Calculated properties

Crystal & Case & Method & Remark & Result \\
\hline
V_O with 2 added F near the a-Al$_2$O$_3$/a-InGaZn$_4$O$_7$ interface & a-Al$_2$O$_3$ side of interface 1, d = 0.2 Å & HSE06 & one site in one model; not checked against measurements & E$_b$ relative to 2 free F atoms (positive if bound), at fixed charge q = 0 9.42 eV \\
V_O with 2 added F near the a-SiO$_2$/a-InGaZnO$_4$ interface & a-InGaZnO$_4$ side of interface 1, d = 6.4 Å & r²SCAN & one site in one model; a nearby site is lower; a lower state of another sort isn't counted; a lower structure may be missing; not checked against measurements & passivation energy gain relative to 2 free F atoms (positive = bound), for the Fermi level at E$_V$ in a-InGaZnO$_4$ 6.48 eV; energy released on binding 2 free F atoms, for E$_F$ at mid-gap of amorphous InGaZnO$_4$ 7.99 eV; −ΔE for the capture of 2 free F atoms, E$_F$ at the CBM of a-InGaZnO$_4$ 9.50 eV \\
V_O with 2 added F near the a-Al$_2$O$_3$/a-SiO$_2$ interface & a-Al$_2$O$_3$ side of interface 1, d = 0.6 Å & HSE06 & one site in one model; a lower structure may be missing; not checked against measurements & passivation energy gain relative to 2 free F atoms (positive = bound), for the Fermi level at E$_V$ in a-Al$_2$O$_3$ 5.00 eV \\
V_O with 2 added F near the a-HfO$_2$/a-In$_3$GaZn$_2$O$_8$ interface & a-In$_3$GaZn$_2$O$_8$ side of interface 1, d = 6.4 Å & HISS & one site in one model; not checked against measurements & E$_b$ relative to 2 free F atoms (positive if bound), at fixed charge q = 0 8.84 eV \\